Crystal	System	Method	Remark	Result
gas-phase electron-impact dissociative ionization InClBr + e⁻ → Br⁺ + InCl + 2e⁻	-	B2GP-PLYP-D3(BJ)//ωB97X-D3(BJ)	not checked against measurements	thermochemical threshold energy at 0 K 13.00 eV
SiClN(C(CH$_{3}$)(NCH(CH$_{3}$)$_{2}$))(CH(CH$_{3}$)$_{2}$) on the Ni/Si-terminated NiSi(111) surface	-	optB88-vdW//rev-vdW-DF2	the same calculation in rev-vdW-DF2 missed its lab check; the surface itself rearranges	formation energy (against CH4(g), NH3(g), SiH4(g), HCl(g) and H2(g)) 3.31 eV
hydroxylated α-Al2O3(0001), with 15.3 bridging OH per nm²	reaction O-H* + Al(OiPr)3 → O-Al(OiPr)2* + iPrOH (first ligand exchange), 1.37 nm² cell	transition-state theory on RPBE//r²SCAN+rVV10	r2SCAN+rVV10 missed its lab check on barriers; the products lie above the transition state	log10 of the rate constant of crossing the barrier in s⁻¹ (from the adsorbed state, 100 °C) 9.5; log10 of the rate constant of crossing the barrier in s⁻¹ (from the adsorbed state, 200 °C) 10.2; log10 of the rate constant of crossing the barrier in s⁻¹ (from the adsorbed state, 300 °C) 10.6; log10 of the rate constant of crossing the barrier in s⁻¹ (from the adsorbed state, 400 °C) 11.0
amorphous InGaZnO4 of low density (5.24 g/cm³)	Zn atom (with a share of the trapped electrons; neighbours O at 1.94 and 2.07 Å; nearest metal Ga at 2.51 Å; 1.57 Å from the defect) at an O vacancy (charge 0; the missing O was bonded to 1 In, 1 Ga and 1 Zn; nearest metals Zn at 1.6 Å, Ga at 1.8 Å, In at 2.5 Å, Zn at 2.6 Å and In at 3.1 Å)	r²SCAN ΔSCF	not checked against measurements; a learned potential made the glass	core-level Zn 2p binding-energy shift (relative to its element's mean in the defect-free film) 0.39 eV
AlHCl adsorbed on Al/Sc-terminated Al3Sc(111)	-	rev-vdW-DF2	-	shortest bond from adsorbate Al to surface Sc 2.67 Å; shortest bond from adsorbate Al to surface Al 2.69 Å; shortest bond from adsorbate H to surface Sc 2.04 Å; Al-Cl bond length within the adsorbate 2.11 Å; Al-H bond length within the adsorbate 1.68 Å
amorphous In-Zn-O with In:Zn = 1:1	In atom (bonded to 6 O; 3.55 Å from the defect) at an O vacancy (charge +2; the missing O was bonded to 4 In; nearest metals In at 1.8 Å, In at 2.3 Å, In at 2.7 Å, In at 2.7 Å and In at 3.4 Å)	LAK on r²SCAN geometries	such values missed their lab check, which had only other elements; a learned potential made the glass; the structure isn't a minimum in HSE06; includes a lasting rearrangement of the glass	quadrupole coupling C_Q of ¹¹⁵In 212 MHz
HfO$_{2}$ (polar orthorhombic, No. 29) doped with La and W on 12.5% and 6.25% of the cation sites respectively	zero external stress, random alloy modelled by one Hf$_{26}$La$_{4}$W$_{2}$O$_{64}$ SQS	DFT-LDA	not checked against measurements	Hill bulk modulus 201 GPa; Hill shear modulus 91 GPa
gaseous bis(1-dimethylamino-2-methyl-2-propoxo)germanium (Ge(dmamp)2)	C atom (bonded to 2 H, N and C; C-N 1.46 Å, C-C 1.54 Å), isolated molecule	RPBE ΔSCF on r²SCAN+rVV10 geometries	-	core-level C 1s binding energy (from the vacuum level, calibrated to one measured line) 290.61 eV; core-level C 1s binding-energy shift (relative to C bonded to 4 H in gaseous CH4) -0.23 eV
the gas-phase reaction V(NEt2)4 + H2O → V(NEt2)3(OH) + HNEt2	-	transition-state theory on r²SCAN-D4//PBE0-D3(BJ)	not checked against measurements; the barrier from the reactants' complex may be much higher	log10 of the rate per molecule in s⁻¹ under 100 Pa of the co-reactant (200 °C) -1.1; log10 of the rate per molecule in s⁻¹ under 100 Pa of the co-reactant (300 °C) -0.6; log10 of the rate per molecule in s⁻¹ under 100 Pa of the co-reactant (400 °C) -0.3
Ge-I	$\mathrm{S_{Ge}}$, spin-polarized, total moment 0 μB at charge state +2 and 1 μB at charge state +1	r2SCAN meta-GGA	such energies were too low in their lab check	vertical emission energy if radiative (electron capture at charge +2) 0.40 eV; vertical photoionization energy (electron release from charge +1) 0.44 eV
monoclinic HfO$_{2}$	$\mathrm{F_{O}}$–$\mathrm{Vac_{O}}$ complex, charge 0, spin 1/2, on the O site with 4 Hf at a mean 2.20 Å and the O site with 3 Hf at a mean 2.08 Å, about C1 symmetry, nucleus: F with 3 Hf at 2.13 to 2.26 Å, part of the defect, 2.21 Å from the atom with the most spin	DD-PBE0 on HSE06 geometries	-	isotropic ¹⁹F hyperfine coupling a 31.2 MHz; axial ¹⁹F hyperfine coupling b (A∥ = a + 2b) 21.9 MHz; net spin on the atom (in its Voronoi cell) 0.049 electrons
the aqueous cleavage of the Si-N bond of Si(NH2)(OH)2-NHSiH3 (a cluster model of silicon nitride) by water (helped by H3PO4)	3 further explicit waters, etchant at 1 mol/L, associative path	LC-ωPBE-D3(BJ)/SMD//B3LYP-D4	this method missed its lab check; probably overstates the barrier, as another protonated group would leave first; ωB97M-V's Si-N barriers are far below those from measured etch rates	Gibbs energy barrier at 25 °C (largest rise from the reactants or any minimum reached first, even off the path) 52.6 kJ/mol; log10 of the Eyring rate per bond in s⁻¹ (25 °C, 1 mol/L of etchant) 3.6